Compound & Case & Theory & Remark & Result \\
\hline
reactant-side complex (gas-phase ligand exchange, WH3(O)F + BH3 → WH4(O) + BH2F) & multiplicity: singlet & ωB97X-V & - & total Hirshfeld charge on the first reactant's atoms 0.09 e \\
reactant-complex minimum on the gas-phase potential energy surface for the oxidative addition Ru(C6H6) + HBr → RuH(C6H6)Br & spin multiplicity 3 & ωB97X-D3(BJ) & - & total Hirshfeld charge on the first reactant's atoms -0.14 e; net spin population on the first reactant's atoms 1.91 \\
RuCl4···HN(CH3)2 reactant complex on the gas-phase protonolysis pathway to Ru(N(CH3)2)Cl3 + HCl & multiplicity: singlet & ωB97X-D3(BJ) & spin-contaminated & total Hirshfeld charge on the first reactant's atoms -0.20 e; magnitude of the net spin population on the first reactant's atoms 0.00 \\